Relaxed structures from a DFT study of Ca on Al's site in InAl3P4 (P-43m)

They can include metastable forms and reference structures, such as a clean host or a free molecule. Learned potentials proposed many of the starting structures, and made any amorphous part.

A periodic cell (Al17CaIn6P24, charge -1), relaxed in r2SCAN:
48
Lattice="-5.5794 -5.5794 5.5794 -5.5794 5.5794 5.5794 -5.5794 0 -11.1589" pbc="T T T"
P -9.742 -1.517 -6.99
P -7.234 1.273 -6.887
Al -8.314 -2.83 -5.592
In -5.585 -0.033 -5.571
Al -8.43 2.746 -5.562
P -9.512 -4.298 -4.263
P -7.023 -1.473 -4.096
P -9.734 1.443 -4.087
Ca -11.166 -2.752 -2.784
Al -5.582 -2.788 -2.763
Al -2.791 -0.009 -2.79
Al -8.303 0.051 -2.767
Al -11.163 2.788 -2.788
P -12.591 1.443 -1.489
P -6.977 1.51 -1.461
P -9.69 4.124 -1.473
P -7.026 -4.141 -1.449
P -4.127 -1.45 -1.446
P -9.469 -1.287 -1.285
Al -8.3 -2.772 0.045
In -11.133 0.022 0.01
In -5.596 -0.005 0.002
Al -8.364 2.801 -0.014
P -9.677 -4.142 1.435
P -12.579 -1.51 1.405
P -7.032 4.131 1.444
P -1.469 -1.451 1.47
P -7.013 -1.437 1.515
P -4.137 1.436 1.45
P -9.702 1.498 1.472
Al -11.126 -2.79 2.738
Al -5.62 -2.793 2.841
Al -13.877 -0.059 2.755
Al -2.864 -0.061 2.824
Al -8.37 0.034 2.791
Al -5.58 2.791 2.763
P -7.067 -4.142 4.148
P -9.727 -1.44 4.064
P -7.038 1.499 4.109
P -4.136 4.104 4.096
Al -8.441 -2.772 5.538
In -11.143 -0.005 5.574
In -5.602 0.021 5.563
Al -8.375 2.802 5.594
In -5.571 5.55 5.569
P -7.269 -1.282 6.86
P -9.764 1.51 7.041
Al -8.438 0.05 8.345

A periodic cell (Al17CaIn6P24, charge +1, atomic moments summing to 1 μB), relaxed in r2SCAN:
48
Lattice="-5.5794 -5.5794 5.5794 -5.5794 5.5794 5.5794 -5.5794 0 -11.1589" pbc="T T T"
P -7.045 -1.465 -9.686
P -9.72 -1.529 -7.015
P -7.198 1.323 -6.935
Al -8.321 -2.831 -5.584
In -5.572 -0.021 -5.604
Al -8.424 2.75 -5.568
In -11.16 5.567 -5.551
P -9.559 -4.232 -4.2
P -7.007 -1.479 -4.126
P -9.731 1.435 -4.087
Ca -11.188 -2.545 -2.775
Al -2.789 -0.034 -2.791
Al -8.249 0.066 -2.831
Al -11.163 2.795 -2.787
P -7.02 -4.156 -1.462
P -4.122 -1.474 -1.456
P -12.593 1.434 -1.487
P -9.691 4.109 -1.473
P -6.976 1.492 -1.448
P -9.355 -1.194 -1.177
In -11.195 0.026 0.048
In -5.575 -0.022 -0.006
Al -8.36 2.796 -0.02
Al -8.261 -2.854 0.076
P -9.684 -4.163 1.44
P -12.603 -1.517 1.429
P -7.001 -1.44 1.502
P -4.139 1.423 1.464
P -9.683 1.475 1.464
P -7.032 4.107 1.454
Al -11.128 -2.811 2.739
Al -5.621 -2.813 2.836
Al -13.904 -0.051 2.773
Al -2.841 -0.058 2.807
Al -8.368 0.001 2.788
Al -11.159 2.779 2.807
Al -5.58 2.779 2.775
P -7.057 -4.165 4.141
P -9.738 -1.445 4.069
P -7.055 1.472 4.121
P -4.147 4.103 4.125
Al -8.479 -2.855 5.501
In -5.532 0.021 5.527
In -11.159 -0.023 5.577
Al -8.375 2.798 5.601
P -7.392 -1.179 6.741
P -9.768 1.496 7.024
Al -8.493 0.075 8.404

A periodic cell (Al17CaIn6P24, atomic moments summing to 0.5 μB), relaxed in r2SCAN:
48
Lattice="-5.5794 -5.5794 5.5794 -5.5794 5.5794 5.5794 -5.5794 0 -11.1589" pbc="T T T"
P -7.203 1.307 -6.93
Al -8.275 -2.771 -5.631
In -5.582 -0.014 -5.583
Al -8.416 2.752 -5.578
P -9.389 -4.414 -4.39
P -7.012 -1.461 -4.103
P -9.729 1.446 -4.1
Ca -11.081 -2.824 -2.899
Al -2.796 -0.013 -2.797
Al -8.294 0.063 -2.787
Al -11.152 2.801 -2.802
P -7.016 -4.139 -1.454
P -4.127 -1.451 -1.452
P -12.577 1.436 -1.498
P -6.981 1.51 -1.465
P -9.693 4.121 -1.469
P -9.464 -1.301 -1.314
Al -8.295 -2.787 0.039
In -11.131 0.004 -0.007
In -5.598 -0.006 -0.007
Al -8.359 2.798 -0.011
P -9.675 -4.141 1.428
P -12.567 -1.518 1.394
P -7.032 4.132 1.444
P -1.484 -1.46 1.475
P -7.015 -1.439 1.501
P -4.144 1.437 1.452
P -9.699 1.485 1.457
Al -11.116 -2.799 2.743
Al -5.62 -2.795 2.829
Al -13.835 -0.095 2.797
Al -8.373 0.019 2.783
Al -2.867 -0.047 2.82
Al -11.151 2.788 2.804
Al -5.592 2.787 2.763
P -7.077 -4.132 4.139
P -9.723 -1.443 4.07
P -7.05 1.488 4.105
P -4.127 4.106 4.091
P -4.172 -1.504 4.163
Al -8.448 -2.778 5.548
In -5.633 5.526 5.541
In -11.141 -0.012 5.575
In -5.608 0.027 5.565
Al -8.385 2.794 5.584
P -7.259 -1.294 6.881
P -9.765 1.507 7.036
Al -8.44 0.061 8.344

A periodic cell (Al35CaIn12P48, charge -1), relaxed in r2SCAN:
96
Lattice="5.5794 11.1589 5.5794 5.5794 5.5794 -11.1589 -5.5794 11.1589 -5.5794" pbc="T T T"
Al 0.003 13.956 -13.946
P 4.096 12.63 -12.625
P 1.457 15.298 -12.618
In 0.007 11.164 -11.171
In 5.559 11.177 -11.172
Al 2.781 13.958 -11.163
In 5.58 22.324 -11.155
In -0.023 16.727 -11.145
Al 2.851 19.549 -11.122
P 3.925 9.845 -9.855
P 1.425 12.658 -9.717
P -1.469 15.27 -9.686
P 4.133 15.277 -9.709
P 1.465 18.194 -9.715
P 7.044 18.175 -9.692
P 4.163 20.864 -9.663
Al 0.006 8.362 -8.368
Al -2.765 11.148 -8.379
Al 2.735 11.189 -8.399
Al 5.581 13.932 -8.372
Al 0.003 13.967 -8.387
Al 2.788 16.727 -8.382
Al 0.001 19.516 -8.379
Al 5.585 19.513 -8.367
Al 2.792 22.315 -8.361
Ca 5.592 8.349 -8.35
P -1.408 12.609 -7.087
P 7.006 20.858 -7.071
P 1.455 9.698 -7.032
P 4.116 12.602 -7.045
P 1.464 15.279 -7.039
P 7.034 15.268 -7.036
P 4.121 18.177 -7.049
P 9.696 18.188 -7.028
P 1.454 20.853 -7.039
P 4.119 23.783 -7.036
P 3.893 6.864 -6.883
P 7.255 9.87 -6.874
In -0.005 5.575 -5.562
Al -2.773 8.357 -5.586
In -0.004 11.152 -5.588
In 5.601 11.182 -5.562
Al -2.723 13.918 -5.62
Al 2.791 13.933 -5.586
Al 8.381 13.953 -5.571
In 0.014 16.733 -5.581
In 5.576 16.726 -5.582
Al 2.803 19.52 -5.593
Al 8.316 19.54 -5.611
Al 2.726 8.331 -5.533
P -3.902 12.447 -4.281
P 1.419 7.013 -4.063
P -1.403 9.651 -4.134
P 4.129 9.688 -4.144
P 1.465 12.596 -4.125
P 7.042 12.639 -4.092
P -1.439 15.281 -4.126
P 4.119 15.267 -4.13
P 9.704 15.292 -4.116
P 1.482 18.183 -4.136
P 7.025 18.177 -4.124
P 4.139 20.852 -4.142
Al 0.001 2.779 -2.775
Al 2.78 5.558 -2.774
Al -0.004 8.347 -2.762
Al -2.721 11.103 -2.814
Al 2.791 11.125 -2.797
Al 0.009 13.937 -2.795
Al 5.548 13.923 -2.777
Al 2.792 16.717 -2.789
Al 8.294 16.672 -2.762
Al -2.717 16.781 -2.765
Al 0.047 19.538 -2.81
P 4.127 7.025 -1.459
P -1.445 12.609 -1.459
P 4.095 12.592 -1.457
P 4.127 18.177 -1.466
P -1.398 18.253 -1.458
P 1.487 20.845 -1.481
P 1.455 4.109 -1.433
P 1.461 9.687 -1.445
P 6.973 15.224 -1.432
P 1.453 15.274 -1.447
Al 2.796 8.352 0.006
In 0.008 11.157 -0.003
In 5.579 11.157 -0.006
Al 2.784 13.936 0.009
Al 8.36 13.937 0.013
In 0.023 22.293 -0.024
P 1.467 7.022 1.462
P 4.136 9.694 1.452
P 7.033 12.599 1.466
P 4.12 15.266 1.463
P 1.462 18.202 1.456
Al 2.802 11.141 2.798
Al 2.785 16.731 2.784

A periodic cell (Al35CaIn12P48, atomic moments summing to 0.5 μB), relaxed in r2SCAN:
96
Lattice="5.5794 11.1589 5.5794 5.5794 5.5794 -11.1589 -5.5794 11.1589 -5.5794" pbc="T T T"
Al 0.003 13.954 -13.949
P 4.099 12.63 -12.624
P 1.453 15.298 -12.616
In 0.002 11.17 -11.17
In 5.552 11.187 -11.157
Al 2.786 13.961 -11.16
In 5.576 22.324 -11.157
In -0.017 16.732 -11.132
Al 2.843 19.553 -11.123
P 3.964 9.816 -9.818
P 1.432 12.65 -9.716
P -1.474 15.269 -9.684
P 4.128 15.281 -9.705
P 1.466 18.202 -9.709
P 4.157 20.869 -9.667
Ca 5.655 8.207 -8.445
Al -2.776 11.167 -8.388
Al 2.75 11.189 -8.392
Al 5.582 13.942 -8.371
Al 0.016 13.979 -8.388
Al 2.791 16.738 -8.378
Al 5.582 19.519 -8.37
Al 2.79 22.321 -8.366
P -1.409 12.611 -7.083
P 7.004 20.866 -7.069
P 1.455 9.701 -7.042
P 4.121 12.609 -7.047
P 1.468 15.286 -7.036
P 7.032 15.279 -7.033
P 4.121 18.189 -7.044
P 9.684 18.204 -7.036
P 1.455 20.86 -7.043
P 4.119 23.788 -7.039
P 3.898 6.874 -6.879
P 7.22 9.823 -6.918
Al -2.699 13.99 -5.651
In -0.007 5.578 -5.572
In 0.012 11.161 -5.591
In 5.595 11.167 -5.585
Al 2.792 13.935 -5.587
Al 8.367 13.951 -5.576
In 0.014 16.745 -5.586
In 5.572 16.734 -5.582
Al 2.796 19.53 -5.592
Al 8.315 19.56 -5.601
Al 2.727 8.359 -5.533
P -3.785 12.326 -4.42
P -1.389 9.646 -4.151
P 1.423 7.014 -4.078
P 4.129 9.696 -4.139
P 1.465 12.604 -4.122
P 7.036 12.628 -4.109
P -1.437 15.298 -4.121
P 4.119 15.27 -4.133
P 9.693 15.288 -4.112
P 1.479 18.192 -4.131
P 7.022 18.189 -4.128
P 4.131 20.861 -4.138
Al 2.782 5.571 -2.776
Al 0.006 8.347 -2.759
Al 5.579 8.364 -2.797
Al -2.683 11.076 -2.779
Al 2.79 11.132 -2.794
Al 0.01 13.943 -2.797
Al 5.547 13.92 -2.788
Al 2.788 16.718 -2.793
Al 8.284 16.686 -2.767
Al -2.735 16.783 -2.761
Al 0.026 19.536 -2.812
Al 5.578 19.527 -2.791
P 4.125 7.032 -1.458
P -1.443 12.616 -1.456
P 4.097 12.597 -1.455
P -1.409 18.248 -1.454
P 4.121 18.18 -1.469
P 1.493 20.844 -1.485
P 1.439 4.126 -1.442
P 1.459 9.693 -1.444
P 6.974 15.227 -1.44
P 1.45 15.279 -1.449
Al 2.794 8.36 0.006
In 0.007 11.155 0.002
In 5.578 11.157 -0.011
Al 2.783 13.941 0.005
Al 8.36 13.941 0.004
Al 2.801 19.508 -0.001
P 1.466 7.03 1.463
P 4.132 9.702 1.451
P 1.459 12.604 1.461
P 7.026 12.609 1.458
P 4.12 15.274 1.458
P 1.458 18.2 1.457
Al 2.79 11.147 2.79
Al 5.577 13.944 2.793
Al 2.786 16.734 2.784
In 5.543 11.113 5.525

A periodic cell (Al17CaIn6P24, charge +1, net moment 2 μB), relaxed in HSE06 with forces of up to 0.10 eV/Å left:
48
Lattice="-5.5794 -5.5794 5.5794 -5.5794 5.5794 5.5794 -5.5794 0 -11.1589" pbc="T T T"
P -7.039 -1.46 -9.692
P -9.71 -1.535 -7.017
P -7.175 1.354 -6.962
Al -8.321 -2.842 -5.582
In -5.588 -0.019 -5.606
Al -8.421 2.736 -5.569
In -11.146 5.569 -5.552
P -9.578 -4.206 -4.181
P -7.004 -1.494 -4.123
P -9.734 1.433 -4.08
Ca -11.184 -2.519 -2.783
Al -2.79 -0.034 -2.791
Al -8.235 0.07 -2.842
Al -11.164 2.798 -2.787
P -7.027 -4.161 -1.463
P -4.117 -1.479 -1.453
P -12.59 1.43 -1.494
P -9.698 4.116 -1.469
P -6.97 1.49 -1.447
P -9.346 -1.175 -1.164
In -5.568 -0.024 -0.004
Al -8.366 2.794 -0.025
Al -8.259 -2.86 0.082
In -11.215 0.027 0.063
P -9.687 -4.169 1.436
P -12.612 -1.527 1.437
P -7.001 -1.443 1.5
P -4.132 1.42 1.469
P -9.682 1.471 1.462
P -7.04 4.101 1.451
Al -11.125 -2.812 2.737
Al -5.621 -2.811 2.838
Al -2.826 -0.054 2.813
Al -13.918 -0.046 2.766
Al -8.37 -0.003 2.788
Al -11.157 2.773 2.814
Al -5.582 2.777 2.769
P -7.054 -4.169 4.142
P -9.738 -1.448 4.072
P -7.057 1.468 4.12
P -4.149 4.088 4.127
Al -8.484 -2.862 5.495
In -5.514 0.027 5.514
In -11.164 -0.027 5.579
Al -8.372 2.795 5.605
P -7.401 -1.162 6.726
P -9.772 1.494 7.026
Al -8.507 0.076 8.415

A periodic cell (Al17CaIn6P24, net moment 1 μB), relaxed in HSE06:
48
Lattice="-5.5794 -5.5794 5.5794 -5.5794 5.5794 5.5794 -5.5794 0 -11.1589" pbc="T T T"
P -7.187 1.323 -6.939
Al -8.247 -2.744 -5.658
In -5.593 -0.006 -5.567
Al -8.413 2.741 -5.57
P -9.326 -4.489 -4.465
P -7.02 -1.46 -4.092
P -9.721 1.44 -4.097
Ca -11.067 -2.898 -2.956
Al -2.804 -0.007 -2.795
Al -8.31 0.052 -2.758
Al -11.142 2.796 -2.805
P -12.569 1.432 -1.5
P -6.986 1.516 -1.458
P -9.705 4.128 -1.455
P -7.024 -4.128 -1.448
P -9.516 -1.36 -1.362
P -4.136 -1.444 -1.446
Al -8.309 -2.765 0.039
In -11.11 -0.004 -0.016
In -5.598 0.007 0.002
Al -8.363 2.8 -0.002
P -9.679 -4.131 1.43
P -12.56 -1.519 1.39
P -7.035 4.143 1.445
P -1.493 -1.46 1.492
P -7.012 -1.434 1.505
P -9.707 1.483 1.455
P -4.141 1.455 1.456
Al -11.117 -2.795 2.755
Al -5.613 -2.789 2.826
Al -13.811 -0.122 2.828
Al -8.368 0.035 2.784
Al -2.873 -0.032 2.833
Al -11.15 2.787 2.805
Al -5.598 2.797 2.765
P -7.085 -4.116 4.134
P -9.727 -1.427 4.069
P -7.047 1.503 4.111
P -4.122 4.114 4.102
P -4.179 -1.492 4.172
Al -8.449 -2.752 5.55
In -5.682 5.504 5.52
In -11.144 -0.004 5.577
In -5.622 0.041 5.572
Al -8.391 2.799 5.587
P -7.228 -1.318 6.903
P -9.761 1.503 7.04
Al -8.426 0.052 8.337

A periodic cell (Al17CaIn6P24, charge -1), relaxed in HSE06:
48
Lattice="-5.5794 -5.5794 5.5794 -5.5794 5.5794 5.5794 -5.5794 0 -11.1589" pbc="T T T"
P -9.742 -1.515 -6.985
P -7.229 1.284 -6.895
Al -8.312 -2.835 -5.595
In -5.595 -0.039 -5.565
Al -8.43 2.745 -5.56
P -9.522 -4.286 -4.255
P -7.027 -1.486 -4.087
P -9.735 1.441 -4.084
Ca -11.169 -2.757 -2.784
Al -5.581 -2.791 -2.753
Al -2.792 -0.01 -2.789
Al -8.3 0.052 -2.765
Al -11.16 2.794 -2.791
P -7.037 -4.141 -1.451
P -12.584 1.443 -1.495
P -6.974 1.517 -1.463
P -9.693 4.129 -1.467
P -4.128 -1.447 -1.437
P -9.481 -1.295 -1.3
Al -8.303 -2.766 0.043
In -11.135 0.022 0.012
In -5.595 0.003 0.006
Al -8.368 2.799 -0.012
P -9.674 -4.149 1.426
P -12.577 -1.514 1.408
P -7.033 4.137 1.436
P -7.009 -1.437 1.516
P -1.467 -1.448 1.467
P -4.127 1.441 1.453
P -9.708 1.498 1.474
Al -11.119 -2.794 2.732
Al -5.62 -2.792 2.847
Al -13.883 -0.059 2.75
Al -2.862 -0.062 2.826
Al -8.371 0.034 2.789
Al -5.583 2.792 2.754
P -9.73 -1.439 4.063
P -7.036 1.5 4.104
P -4.131 4.094 4.087
P -7.065 -4.148 4.152
Al -8.438 -2.768 5.537
In -11.142 0.003 5.571
In -5.604 0.024 5.562
Al -8.373 2.798 5.594
In -5.563 5.543 5.563
P -7.259 -1.293 6.873
P -9.766 1.514 7.045
Al -8.437 0.051 8.344

A periodic cell (Al17CaIn6P24, net moment 1 μB), relaxed in HSE06:
48
Lattice="-5.5794 -5.5794 5.5794 -5.5794 5.5794 5.5794 -5.5794 0 -11.1589" pbc="T T T"
P -7.207 1.311 -6.938
Al -8.355 -2.841 -5.608
In -5.616 -0.041 -5.594
Al -8.449 2.731 -5.589
P -9.576 -4.239 -4.214
P -7.038 -1.502 -4.116
P -9.761 1.426 -4.111
Al -8.253 0.099 -2.854
Al -5.592 -2.796 -2.765
Al -2.79 -0.022 -2.796
Al -11.175 2.788 -2.805
Ca -11.08 -2.619 -2.634
P -7.04 -4.163 -1.473
P -4.128 -1.469 -1.462
P -12.621 1.441 -1.518
P -6.972 1.503 -1.457
P -9.715 4.116 -1.476
P -9.309 -1.11 -1.111
In -5.568 -0.008 -0.006
In -11.246 0.058 0.049
Al -8.376 2.802 -0.031
Al -8.252 -2.854 0.088
P -9.699 -4.169 1.424
P -12.615 -1.534 1.417
P -4.136 1.441 1.449
P -7.046 4.119 1.429
P -1.475 -1.457 1.457
P -7.003 -1.428 1.502
P -9.701 1.481 1.458
Al -11.118 -2.792 2.734
Al -13.925 -0.059 2.745
Al -5.613 -2.812 2.832
Al -2.855 -0.055 2.804
Al -8.377 0.016 2.794
Al -5.59 2.788 2.758
P -7.07 -4.15 4.134
P -9.728 -1.453 4.071
P -4.168 -1.507 4.148
P -7.05 1.488 4.096
P -4.15 4.105 4.097
Al -8.425 -2.788 5.543
In -5.632 -0.005 5.544
In -11.151 -0.019 5.568
Al -8.377 2.788 5.586
In -5.583 5.562 5.576
P -7.225 -1.345 6.903
P -9.768 1.495 7.023
Al -8.453 0.021 8.319

A periodic cell (Al17CaIn6P24, charge +1, net moment 2 μB), relaxed in DD-RSH-CAM:
48
Lattice="-5.5794 -5.5794 5.5794 -5.5794 5.5794 5.5794 -5.5794 0 -11.1589" pbc="T T T"
P -7.041 -1.462 -9.689
P -9.707 -1.539 -7.018
P -7.181 1.356 -6.963
Al -8.317 -2.841 -5.583
In -5.587 -0.019 -5.607
Al -8.424 2.736 -5.568
In -11.147 5.569 -5.551
P -9.571 -4.205 -4.18
P -7.006 -1.494 -4.121
P -9.732 1.434 -4.076
Ca -11.183 -2.515 -2.783
Al -2.791 -0.035 -2.791
Al -8.234 0.07 -2.84
Al -11.164 2.797 -2.787
P -7.029 -4.16 -1.464
P -4.114 -1.482 -1.455
P -12.592 1.431 -1.497
P -9.695 4.114 -1.473
P -6.971 1.493 -1.449
P -9.343 -1.177 -1.167
In -5.57 -0.025 -0.005
Al -8.365 2.794 -0.026
Al -8.258 -2.859 0.082
In -11.215 0.027 0.062
P -9.685 -4.167 1.437
P -12.614 -1.53 1.438
P -7.004 -1.444 1.504
P -4.13 1.422 1.47
P -9.68 1.474 1.465
P -7.043 4.099 1.453
Al -11.124 -2.812 2.736
Al -5.623 -2.81 2.84
Al -2.829 -0.056 2.813
Al -13.915 -0.048 2.767
Al -8.37 -0.003 2.788
Al -11.158 2.773 2.815
Al -5.582 2.777 2.768
P -7.057 -4.167 4.14
P -9.736 -1.45 4.068
P -7.059 1.472 4.117
P -4.147 4.087 4.124
Al -8.484 -2.861 5.495
In -5.515 0.026 5.514
In -11.162 -0.028 5.579
Al -8.373 2.795 5.606
P -7.405 -1.164 6.729
P -9.772 1.498 7.028
Al -8.508 0.077 8.413

A periodic cell (Al17CaIn6P24, net moment 1 μB), relaxed in DD-RSH-CAM with forces of up to 0.11 eV/Å left:
48
Lattice="-5.5794 -5.5794 5.5794 -5.5794 5.5794 5.5794 -5.5794 0 -11.1589" pbc="T T T"
P -7.188 1.328 -6.944
Al -8.245 -2.743 -5.658
In -5.594 -0.006 -5.568
Al -8.415 2.74 -5.57
P -9.32 -4.49 -4.465
P -7.022 -1.461 -4.088
P -9.719 1.441 -4.095
Ca -11.062 -2.9 -2.961
Al -2.805 -0.007 -2.795
Al -8.309 0.055 -2.758
Al -11.142 2.795 -2.805
P -12.57 1.434 -1.502
P -6.987 1.52 -1.461
P -9.703 4.125 -1.458
P -7.027 -4.126 -1.45
P -9.51 -1.364 -1.366
P -4.134 -1.446 -1.447
Al -8.307 -2.766 0.041
In -11.11 -0.006 -0.018
In -5.6 0.007 0.003
Al -8.364 2.8 -0.002
P -9.678 -4.13 1.432
P -12.562 -1.523 1.391
P -7.039 4.142 1.447
P -1.496 -1.462 1.496
P -7.015 -1.436 1.509
P -9.707 1.485 1.456
P -4.139 1.457 1.459
Al -11.116 -2.793 2.754
Al -5.614 -2.789 2.828
Al -13.809 -0.123 2.828
Al -8.368 0.037 2.784
Al -2.874 -0.032 2.834
Al -11.151 2.787 2.805
Al -5.6 2.799 2.765
P -7.089 -4.113 4.132
P -9.723 -1.43 4.065
P -7.049 1.506 4.11
P -4.118 4.113 4.1
P -4.177 -1.496 4.171
In -5.685 5.504 5.521
Al -8.45 -2.752 5.551
In -11.143 -0.005 5.576
In -5.622 0.04 5.572
Al -8.391 2.8 5.588
P -7.231 -1.321 6.907
P -9.761 1.506 7.042
Al -8.427 0.055 8.337

A periodic cell (Al17CaIn6P24, charge -1), relaxed in DD-RSH-CAM:
48
Lattice="-5.5794 -5.5794 5.5794 -5.5794 5.5794 5.5794 -5.5794 0 -11.1589" pbc="T T T"
P -9.74 -1.52 -6.985
P -7.233 1.286 -6.898
Al -8.309 -2.836 -5.595
In -5.595 -0.039 -5.566
Al -8.433 2.745 -5.559
P -9.518 -4.285 -4.253
P -7.029 -1.487 -4.085
P -9.734 1.442 -4.081
Ca -11.168 -2.756 -2.784
Al -5.582 -2.791 -2.752
Al -2.792 -0.01 -2.789
Al -8.298 0.053 -2.765
Al -11.161 2.794 -2.791
P -7.039 -4.14 -1.451
P -12.586 1.444 -1.498
P -6.975 1.521 -1.464
P -9.69 4.127 -1.471
P -4.126 -1.45 -1.44
P -9.476 -1.296 -1.301
Al -8.301 -2.766 0.044
In -11.136 0.022 0.012
In -5.596 0.002 0.005
Al -8.368 2.799 -0.012
P -9.672 -4.147 1.427
P -12.579 -1.517 1.408
P -7.035 4.135 1.438
P -7.011 -1.439 1.519
P -1.47 -1.448 1.469
P -4.125 1.442 1.454
P -9.707 1.501 1.476
Al -11.119 -2.794 2.731
Al -5.621 -2.793 2.848
Al -13.88 -0.06 2.75
Al -2.864 -0.063 2.827
Al -8.371 0.035 2.789
Al -5.583 2.792 2.753
P -9.728 -1.441 4.059
P -7.037 1.502 4.102
P -4.13 4.091 4.084
P -7.068 -4.146 4.151
Al -8.44 -2.768 5.536
In -11.141 0.002 5.571
In -5.603 0.024 5.562
Al -8.373 2.799 5.594
In -5.563 5.543 5.563
P -7.263 -1.294 6.874
P -9.765 1.518 7.047
Al -8.439 0.052 8.344

A periodic cell (Al17CaIn6P24, net moment 1 μB), relaxed in DD-RSH-CAM:
48
Lattice="-5.5794 -5.5794 5.5794 -5.5794 5.5794 5.5794 -5.5794 0 -11.1589" pbc="T T T"
P -7.211 1.314 -6.941
Al -8.352 -2.841 -5.609
In -5.617 -0.041 -5.595
Al -8.451 2.73 -5.588
P -9.571 -4.237 -4.212
P -7.04 -1.503 -4.114
P -9.76 1.427 -4.108
Al -8.253 0.099 -2.853
Al -5.593 -2.797 -2.765
Al -2.791 -0.023 -2.797
Al -11.175 2.788 -2.805
Ca -11.076 -2.615 -2.631
P -7.042 -4.162 -1.473
P -4.126 -1.472 -1.465
P -12.623 1.442 -1.521
P -6.973 1.507 -1.46
P -9.712 4.114 -1.479
P -9.305 -1.11 -1.111
In -5.57 -0.009 -0.007
In -11.247 0.057 0.049
Al -8.376 2.802 -0.031
Al -8.252 -2.853 0.089
P -9.697 -4.168 1.425
P -12.618 -1.538 1.418
P -4.134 1.442 1.45
P -7.048 4.117 1.432
P -1.477 -1.458 1.459
P -7.005 -1.43 1.506
P -9.699 1.483 1.459
Al -11.117 -2.792 2.733
Al -13.923 -0.061 2.745
Al -5.614 -2.812 2.833
Al -2.857 -0.056 2.805
Al -8.376 0.017 2.794
Al -5.59 2.788 2.757
P -7.073 -4.148 4.133
P -9.725 -1.455 4.067
P -4.166 -1.511 4.147
P -7.051 1.491 4.094
P -4.148 4.103 4.095
Al -8.427 -2.788 5.542
In -5.632 -0.005 5.544
In -11.15 -0.02 5.567
Al -8.377 2.788 5.586
In -5.583 5.563 5.577
P -7.228 -1.348 6.905
P -9.767 1.498 7.025
Al -8.454 0.021 8.318
